First-principles data

crystal  symmetry  system  theory  remark  result
RuAl2  I4/mmm, No. 139  r2SCAN structure  r²SCAN with spin–orbit coupling + Boltzmann transport with a constant relaxation time  the same calculation in r2SCAN missed its lab check on Hall coefficients for a constant mean free path; its Fermi surface is small, so slight doping could change this greatly; it has a gap, or nearly one, in some functional, so may be no metal  ordinary weak-field Hall coefficient at 295 K (negative if electron-like) (field along a) 891 ×10⁻¹⁰ m³/C; ordinary weak-field Hall coefficient at 295 K (negative if electron-like) (field along c) 621 ×10⁻¹⁰ m³/C; ordinary weak-field Hall coefficient at 295 K (negative if electron-like) (averaged over directions) 801 ×10⁻¹⁰ m³/C
Zr3Cu2Zn  Fd-3m  r2SCAN structure  r²SCAN with spin–orbit coupling + Boltzmann transport with a constant relaxation time  the same calculation in r2SCAN missed its lab check on Hall coefficients for a constant mean free path  ordinary weak-field Hall coefficient at 295 K (negative if electron-like) -1.21 ×10⁻¹⁰ m³/C
BaOs2P2  I4/mmm, No. 139  r2SCAN structure  LAK + Boltzmann transport with a constant mean free path  the same calculation in r2SCAN missed its lab check; so anisotropic that a polycrystal's value can lie far from the mean  ordinary weak-field Hall coefficient at 295 K (negative if electron-like) (field along a) 3.28 ×10⁻¹⁰ m³/C; ordinary weak-field Hall coefficient at 295 K (negative if electron-like) (field along c) -0.565 ×10⁻¹⁰ m³/C; ordinary weak-field Hall coefficient at 295 K (negative if electron-like) (averaged over directions) 2.00 ×10⁻¹⁰ m³/C
LaPdO3  Pnma  r2SCAN structure, axes c < a < b  r²SCAN with spin–orbit coupling + Boltzmann transport with a constant mean free path  the same calculation in r2SCAN missed its lab check; the mean Hall coefficient's sign depends on the scattering that is assumed; so anisotropic that a polycrystal's value can lie far from the mean  ordinary weak-field Hall coefficient at 295 K (negative if electron-like) (field along a) -2.09 ×10⁻¹⁰ m³/C; ordinary weak-field Hall coefficient at 295 K (negative if electron-like) (field along b) 2.02 ×10⁻¹⁰ m³/C; ordinary weak-field Hall coefficient at 295 K (negative if electron-like) (field along c) -1.71 ×10⁻¹⁰ m³/C; ordinary weak-field Hall coefficient at 295 K (negative if electron-like) (averaged over directions) -0.593 ×10⁻¹⁰ m³/C
Sc5Sn3  P63/mcm  r2SCAN structure  LAK + Boltzmann transport with a constant mean free path  the same calculation in r2SCAN missed its lab check; a component's sign depends on the scattering that is assumed  ordinary weak-field Hall coefficient at 295 K (negative if electron-like) (field along a) -4.64 ×10⁻¹⁰ m³/C; ordinary weak-field Hall coefficient at 295 K (negative if electron-like) (field along c) -7.71 ×10⁻¹⁰ m³/C; ordinary weak-field Hall coefficient at 295 K (negative if electron-like) (averaged over directions) -5.66 ×10⁻¹⁰ m³/C
YNi2  Fd-3m, No. 227  r2SCAN structure  LAK + Boltzmann transport with a constant mean free path  the same calculation in r2SCAN missed its lab check; the mean Hall coefficient's sign depends on the scattering that is assumed  ordinary weak-field Hall coefficient at 295 K (negative if electron-like) 1.84 ×10⁻¹⁰ m³/C
ScRh3Si7  R-3c, No. 167  r2SCAN structure  LAK + Boltzmann transport with a constant mean free path  the same calculation in r2SCAN missed its lab check; the mean Hall coefficient's sign depends on the scattering that is assumed; so anisotropic that a polycrystal's value can lie far from the mean  ordinary weak-field Hall coefficient at 295 K (negative if electron-like) (field along a) -17.7 ×10⁻¹⁰ m³/C; ordinary weak-field Hall coefficient at 295 K (negative if electron-like) (field along c) -21.2 ×10⁻¹⁰ m³/C; ordinary weak-field Hall coefficient at 295 K (negative if electron-like) (averaged over directions) -18.9 ×10⁻¹⁰ m³/C
Mg3In  R-3m  r2SCAN structure  LAK + Boltzmann transport with a constant mean free path  the same calculation in r2SCAN missed its lab check  ordinary weak-field Hall coefficient at 295 K (negative if electron-like) (field along a) 1.61 ×10⁻¹⁰ m³/C; ordinary weak-field Hall coefficient at 295 K (negative if electron-like) (field along c) -1.71 ×10⁻¹⁰ m³/C; ordinary weak-field Hall coefficient at 295 K (negative if electron-like) (averaged over directions) 0.508 ×10⁻¹⁰ m³/C
low-temperature LaIr2Si2  -  r2SCAN structure  PBEsol + Boltzmann transport with a constant mean free path  the same calculation in r2SCAN missed its lab check; so anisotropic that a polycrystal's value can lie far from the mean  ordinary weak-field Hall coefficient at 295 K (negative if electron-like) (field along a) 3.66 ×10⁻¹⁰ m³/C; ordinary weak-field Hall coefficient at 295 K (negative if electron-like) (field along c) -0.435 ×10⁻¹⁰ m³/C; ordinary weak-field Hall coefficient at 295 K (negative if electron-like) (averaged over directions) 2.29 ×10⁻¹⁰ m³/C
CaCuIn2  Cmcm, No. 63  r2SCAN structure, axes a < c < b  HSE06 + Boltzmann transport with a constant relaxation time  the same calculation in r2SCAN missed its lab check on Hall coefficients for a constant mean free path  ordinary weak-field Hall coefficient at 295 K (negative if electron-like) (field along a) -2.58 ×10⁻¹⁰ m³/C; ordinary weak-field Hall coefficient at 295 K (negative if electron-like) (field along b) 4.92 ×10⁻¹⁰ m³/C; ordinary weak-field Hall coefficient at 295 K (negative if electron-like) (field along c) 4.10 ×10⁻¹⁰ m³/C; ordinary weak-field Hall coefficient at 295 K (negative if electron-like) (averaged over directions) 2.15 ×10⁻¹⁰ m³/C
BaAs3  C2/m, No. 12  r2SCAN structure, axes c < b < a  PBEsol + Boltzmann transport with a constant relaxation time  the same calculation in r2SCAN missed its lab check on Hall coefficients for a constant mean free path; without dispersion, so weakly bound layers or chains may lie too far apart; it has a gap, or nearly one, in some functional, so may be no metal; so anisotropic that a polycrystal's value can lie far from the mean  ordinary weak-field Hall coefficient at 295 K (negative if electron-like) (averaged over directions) -3.98 ×10⁻¹⁰ m³/C
LuPdGa  Pnma  r2SCAN structure, axes b < a < c  PBEsol + Boltzmann transport with a constant relaxation time  the same calculation in r2SCAN missed its lab check on Hall coefficients for a constant mean free path; a component's sign depends on the scattering that is assumed; may not be converged; so anisotropic that a polycrystal's value can lie far from the mean  ordinary weak-field Hall coefficient at 295 K (negative if electron-like) (field along a) 1.62 ×10⁻¹⁰ m³/C; ordinary weak-field Hall coefficient at 295 K (negative if electron-like) (field along b) 0.343 ×10⁻¹⁰ m³/C; ordinary weak-field Hall coefficient at 295 K (negative if electron-like) (field along c) 0.080 ×10⁻¹⁰ m³/C; ordinary weak-field Hall coefficient at 295 K (negative if electron-like) (averaged over directions) 0.680 ×10⁻¹⁰ m³/C
HfCuGe2  P4/nmm  r2SCAN structure  PBEsol + Boltzmann transport with a constant mean free path  the same calculation in r2SCAN missed its lab check  ordinary weak-field Hall coefficient at 295 K (negative if electron-like) (field along a) 6.07 ×10⁻¹⁰ m³/C; ordinary weak-field Hall coefficient at 295 K (negative if electron-like) (field along c) 2.07 ×10⁻¹⁰ m³/C; ordinary weak-field Hall coefficient at 295 K (negative if electron-like) (averaged over directions) 4.74 ×10⁻¹⁰ m³/C
Sr4In2N  I41/amd, No. 141  r2SCAN structure  r²SCAN with spin–orbit coupling + Boltzmann transport with a constant relaxation time  the same calculation in r2SCAN missed its lab check on Hall coefficients for a constant mean free path; so anisotropic that a polycrystal's value can lie far from the mean  ordinary weak-field Hall coefficient at 295 K (negative if electron-like) (field along a) 20.6 ×10⁻¹⁰ m³/C; ordinary weak-field Hall coefficient at 295 K (negative if electron-like) (field along c) 5.96 ×10⁻¹⁰ m³/C; ordinary weak-field Hall coefficient at 295 K (negative if electron-like) (averaged over directions) 15.8 ×10⁻¹⁰ m³/C
L12 Ni3Ge  Pm-3m  -  RPBE + Boltzmann transport with electron-phonon scattering  the same calculation in r2SCAN missed its lab check on Hall coefficients for a constant mean free path  ordinary weak-field Hall coefficient at 295 K (negative if electron-like) -17.7 ×10⁻¹⁰ m³/C; phonon-limited Hall mobility at 295 K 43 cm²/(V s)
ullmannite nickel antimony sulfide  -  r2SCAN structure  r²SCAN with spin–orbit coupling + Boltzmann transport with a constant relaxation time  the same calculation in r2SCAN missed its lab check on Hall coefficients for a constant mean free path; the mean Hall coefficient's sign depends on the scattering that is assumed; may not be converged  ordinary weak-field Hall coefficient at 295 K (negative if electron-like) -9.57 ×10⁻¹⁰ m³/C
SrPd2As2  I4/mmm, No. 139  r2SCAN structure  LAK + Boltzmann transport with a constant mean free path  the same calculation in r2SCAN missed its lab check; a component's sign depends on the scattering that is assumed  ordinary weak-field Hall coefficient at 295 K (negative if electron-like) (field along a) -0.194 ×10⁻¹⁰ m³/C; ordinary weak-field Hall coefficient at 295 K (negative if electron-like) (field along c) -0.530 ×10⁻¹⁰ m³/C; ordinary weak-field Hall coefficient at 295 K (negative if electron-like) (averaged over directions) -0.306 ×10⁻¹⁰ m³/C
CaCdPb  P-62m  r2SCAN structure  PBEsol + Boltzmann transport with a constant mean free path  the same calculation in r2SCAN missed its lab check; a component's sign depends on the scattering that is assumed  ordinary weak-field Hall coefficient at 295 K (negative if electron-like) (field along a) -13.7 ×10⁻¹⁰ m³/C; ordinary weak-field Hall coefficient at 295 K (negative if electron-like) (field along c) 2.25 ×10⁻¹⁰ m³/C; ordinary weak-field Hall coefficient at 295 K (negative if electron-like) (averaged over directions) -8.39 ×10⁻¹⁰ m³/C
orthorhombic copper germanium selenide  -  r2SCAN structure, axes a < c < b  r²SCAN with spin–orbit coupling + Boltzmann transport with a constant mean free path  the same calculation in r2SCAN missed its lab check; it has a gap, or nearly one, in some functional, so may be no metal; a component's sign depends on the scattering that is assumed; so anisotropic that a polycrystal's value can lie far from the mean  ordinary weak-field Hall coefficient at 295 K (negative if electron-like) (field along a) -95.5 ×10⁻¹⁰ m³/C; ordinary weak-field Hall coefficient at 295 K (negative if electron-like) (field along b) 55.2 ×10⁻¹⁰ m³/C; ordinary weak-field Hall coefficient at 295 K (negative if electron-like) (field along c) -85.5 ×10⁻¹⁰ m³/C; ordinary weak-field Hall coefficient at 295 K (negative if electron-like) (averaged over directions) -41.9 ×10⁻¹⁰ m³/C
ScPtP  Pnma, No. 62  r2SCAN structure, axes b < a < c  PBEsol + Boltzmann transport with a constant relaxation time  the same calculation in r2SCAN missed its lab check on Hall coefficients for a constant mean free path  ordinary weak-field Hall coefficient at 295 K (negative if electron-like) (field along a) 28.0 ×10⁻¹⁰ m³/C; ordinary weak-field Hall coefficient at 295 K (negative if electron-like) (field along b) 17.3 ×10⁻¹⁰ m³/C; ordinary weak-field Hall coefficient at 295 K (negative if electron-like) (field along c) -52.9 ×10⁻¹⁰ m³/C; ordinary weak-field Hall coefficient at 295 K (negative if electron-like) (averaged over directions) -2.52 ×10⁻¹⁰ m³/C
BaNi2Ge2  I4/mmm, No. 139  r2SCAN structure  r²SCAN + Boltzmann transport with a constant relaxation time  this method missed its lab check on Hall coefficients for a constant mean free path; so anisotropic that a polycrystal's value can lie far from the mean  ordinary weak-field Hall coefficient at 295 K (negative if electron-like) (field along a) 1.86 ×10⁻¹⁰ m³/C; ordinary weak-field Hall coefficient at 295 K (negative if electron-like) (field along c) 0.840 ×10⁻¹⁰ m³/C; ordinary weak-field Hall coefficient at 295 K (negative if electron-like) (averaged over directions) 1.52 ×10⁻¹⁰ m³/C
MoNiP2  P63/mmc, No. 194  r2SCAN structure  r²SCAN with spin–orbit coupling + Boltzmann transport with a constant relaxation time  the same calculation in r2SCAN missed its lab check on Hall coefficients for a constant mean free path; the mean Hall coefficient's sign depends on the scattering that is assumed  ordinary weak-field Hall coefficient at 295 K (negative if electron-like) (field along a) 5.15 ×10⁻¹⁰ m³/C; ordinary weak-field Hall coefficient at 295 K (negative if electron-like) (field along c) -7.28 ×10⁻¹⁰ m³/C; ordinary weak-field Hall coefficient at 295 K (negative if electron-like) (averaged over directions) 1.01 ×10⁻¹⁰ m³/C
LiRh3  Imm2, No. 44  r2SCAN structure, axes a < c < b  PBEsol + Boltzmann transport with a constant mean free path  the same calculation in r2SCAN missed its lab check; so anisotropic that a polycrystal's value can lie far from the mean  ordinary weak-field Hall coefficient at 295 K (negative if electron-like) (field along a) 0.664 ×10⁻¹⁰ m³/C; ordinary weak-field Hall coefficient at 295 K (negative if electron-like) (field along b) 0.698 ×10⁻¹⁰ m³/C; ordinary weak-field Hall coefficient at 295 K (negative if electron-like) (field along c) 1.35 ×10⁻¹⁰ m³/C; ordinary weak-field Hall coefficient at 295 K (negative if electron-like) (averaged over directions) 0.906 ×10⁻¹⁰ m³/C
LuNiSi2  Cmcm, No. 63  r2SCAN structure, axes a < c < b  HSE06 + Boltzmann transport with a constant mean free path  the same calculation in r2SCAN missed its lab check; a component's sign depends on the scattering that is assumed  ordinary weak-field Hall coefficient at 295 K (negative if electron-like) (field along a) 4.21 ×10⁻¹⁰ m³/C; ordinary weak-field Hall coefficient at 295 K (negative if electron-like) (field along b) 0.907 ×10⁻¹⁰ m³/C; ordinary weak-field Hall coefficient at 295 K (negative if electron-like) (field along c) 0.378 ×10⁻¹⁰ m³/C; ordinary weak-field Hall coefficient at 295 K (negative if electron-like) (averaged over directions) 1.83 ×10⁻¹⁰ m³/C